Computed values

We ran r²SCAN with semicore states on an O atom (bonded to 3 In and 1 Zn at 2.07 to 2.20 Å) in amorphous In-Ga-Zn-O (In:Ga:Zn = 3:1:1) (defect-free, melt-quenched sample 2) (remark: such values missed their lab check; a learned potential made the glass) and found that its ¹⁷O quadrupolar coupling constant C_Q is 2.44 MHz.

When near-interfacial oxygen vacancy in the Al2O3/Si(001) system (0.2 Å into the amorphous Al2O3 from interface 1, the upper (001) face of Si against Al2O3, total charge 0, reaction: among the atoms of the O vacancy + H2, a step that breaks Si-Si, Al-O, O-Al, O-Al and H-H and forms Si-H, Si-H, Si-H and Al-H) is calculated with HISS (remark: one path at one site in one model; not checked against measurements), the energy of the reaction-path starting point relative to the neutral site and H2 at infinite separation is 0.25 eV and the final-state energy relative to the isolated neutral site and gas-phase H2 is 0.86 eV.

When interstitial C at the coincidence interface of tetragonal MoSi2(110) with bcc Ta(110) (Γ = 1/1.06 atoms/nm², 3:7 interface supercell, twisted by 24.7°, Ta lattice strained 1.4% and -3.1%) is calculated with PBEsol (remark: the same calculation in r2SCAN missed its lab check; an idealized interface, with no sites tried inside the Ta; the conductor would break within itself first), the effect of solute on work of separation, per solute atom, Rice-Wang (positive = cohesion-enhancing, negative = embrittling), Ta-side fracture surface carrying the solute is -0.66 eV.

When the reaction SiH(NH2)2(g) → SiH(NH2)(g) + NH2(g) is calculated with CCSD(T)//ωB97X-D3(BJ) (remark: not checked against measurements), the bond dissociation energy (BDE) at 0 K is 2.73 eV.

We ran rev-vdW-DF2 on the reaction SiHF2* → SiF2* + H* on Ir(111) (remark: the saddle is mainly another motion than the bond's breaking) and found that its length of the breaking Si-H bond in the transition state is 1.51 Å, its imaginary frequency of the transition state (magnitude, rigid slab) is 49 cm-1, its q_ads(TS), net Bader charge is 0.41 e and its ZPE correction to the forward barrier is -0.01 eV.

When the band of the symmetric stretch of H bonded to two Si (one mode per cell) at the reacting site after the step Si2H6(g) → Si2H5* + H* (at the two atoms of one dimer (bare Si and bare Si)) on clean Si0.75Ge0.25(001)-2×1 (2.4 nm² cell) is calculated with PBEsol (remark: not checked against measurements; the product may have lower forms; rough, from few k-points), the absolute IR intensity A per cell (E ∥ surface, both directions summed) is 50 km/mol.

When In at the Cu(111)/TaN(0001) coincidence interface with Ta-terminated WC-type TaN (Γ = 1/0.66 atoms/nm², 4:3 interface supercell, twisted by 30°, TaN lattice strained -0.6% and -0.6%) is calculated with PBEsol (remark: the same calculation in r2SCAN missed its lab check; an idealized interface, with no sites tried inside the TaN; the conductor would break within itself first), the solute-induced change in the work of separation per solute atom in the Rice-Wang model, solute on the TaN side after fracture (negative = embrittling) is -0.79 eV.

We ran r²SCAN-D4//ωB97X-D3(BJ) on gaseous SeMe(iPr) (name: isopropyl(methyl)selenium) (remark: this method's mean absolute error is over its lab check's limit) and found that its ionisation energy (vertical) is 7.99 eV.

When SiH2OC(CH3)(CHC(CH3)(O))* → acac* + SiH2* on Ru(10-11) (acac: acetylacetonate) is calculated with harmonic transition-state theory on RPBE//rev-vdW-DF2 (remark: the barrier may be too low, as DFT didn't follow the whole path; a reactant or product has no intact minimum), the log10 of the backward rate constant in site⁻¹ s⁻¹ at 300 °C and unit coverages is 7.1.

We ran r²SCAN ΔSCF on r²SCAN+rVV10 geometries on a C atom (in C5H2F6O2; bonded to 3 F and C; one of 2 alike) of reacted hexafluoroacetylacetone (enol) (turned into C6H5F6O2 (with CH3 from the slab, on Si)) on low-cristobalite SiO2 (101) facet carrying trimethylsilyloxy groups at 2.4/nm² and OH at 2.4/nm² (adsorbate coverage of 0.61 per nm²) (remark: not checked against measurements; one of several forms of this termination; other products may be lower) and found that its C 1s XPS chemical shift vs. gas-phase Hhfac (reference C bound to 3 F and C, heavy-neighbor distances 1.32, 1.34, 1.35 and 1.54 Å) is -1.52 eV, its initial-state part of the C 1s shift (relative to C bonded to 3 F and C in gaseous Hhfac, 1.32, 1.34, 1.35 and 1.54 Å from its heavy neighbours) is -1.03 eV and its final-state (screening) part of the C 1s shift (relative to C bonded to 3 F and C in gaseous Hhfac, 1.32, 1.34, 1.35 and 1.54 Å from its heavy neighbours) is -0.49 eV.

When Ti(N(CH3)2)4 adsorbed on Si-terminated C54-TiSi2(111) precovered with 17.6 Ti per nm² (slab cell with a surface area of 1.82 nm²) is calculated with optB88-vdW//rev-vdW-DF2 (remark: the same calculation in rev-vdW-DF2 missed its lab check on clean surfaces; the program warned about an electronic state), the E_ads (negative if bound) is -3.40 eV.

We ran rev-vdW-DF2//r²SCAN+rVV10 on the reaction O-H* + O-SiHCl2* → (O)2SiHCl* + HCl (later ligand exchange; following O-H* + SiHCl3 → O-SiHCl2* + HCl; the grafted Si is bonded to one O of the surface) on amorphous InGaZnO4 with 6.9 OH per nm² (1.16 nm² cell) (remark: r2SCAN+rVV10 missed its lab check on barriers; may be largely strain; one patch of a glass that a learned potential made; the saddle covers only part of the step) and found that its activation energy is 0.63 eV and its reverse reaction barrier relative to the adsorbed product state is 0.83 eV.

We ran PBEsol on the band of the rock of CH3 bonded to N (mixed with the N-C stretch of CH2 bonded to C and N; the higher in wavenumber of 2 such; 3 modes per cell) at the reacting site after the step Ge-H* + Hf(NEtMe)4 → Ge-Hf(NEtMe)3* + HNEtMe on H-passivated Ge(100)-2×1 surface made up of H–Ge–Ge–H dimers (1.3 nm² per periodic cell) (remark: the product may have lower forms) and found that its intensity-weighted mean harmonic frequency is 1232 cm-1.

We ran r²SCAN+rVV10 in VASP on Al(NMe2)3 adsorbed on amorphous Al2O3 with 7.2 OH per nm² (associative (non-dissociative) adsorption at 0.90 nm⁻²) (remark: not checked against measurements; one small patch, and a learned potential made the glass; counts from the monomer, though the vapour can be largely dimers; the surface is metastable, as it has a lower form; at best metastable, as a reacted form is lower in r2SCAN+rVV10; a bond of the surface opens) and found that its adsorption energy E_ads (negative = exothermic) is -2.46 eV.

When a surface Ti atom (bonded to 5 N, and to O of the adsorbate; 0.1 Å below the adsorbate-free surface's top heavy atom) beside intact adsorbed H2O on bare TiN(100) (coverage 0.86 per nm²) is calculated with PBEsol ΔSCF on r²SCAN+rVV10 geometries (remark: its lab check passed, but had no case like this; its calibration, in a metal, may not carry over), the Ti 2p3/2 BE (vs. E_F, one-point calibration to experiment) is 454.87 eV.

When an O atom (bonded to 3 In and 1 Ga; to 2 In, 1 Ga and 1 Zn without the defect; 2.78 Å from the defect) at an O vacancy (charge +2; the missing O was bonded to 2 In and 1 Zn; nearest metals Zn at 2.1 Å, In at 2.4 Å, In at 2.4 Å, Zn at 3.0 Å and In at 3.3 Å) in amorphous In-Ga-Zn-O (In:Ga:Zn = 5:1:6) is calculated with r2SCAN (remark: not checked against measurements; a learned potential made the glass; includes a lasting rearrangement of the glass; without the cell's charged background, about 0.2 eV higher per unit of positive charge; with the core hole its sign may differ), the O 1s BE shift (initial state only) vs. mean O BE of the defect-free film is 0.21 eV and the initial-state O 1s core-level binding energy shift relative to the same atom in the defect-free structure is -0.19 eV.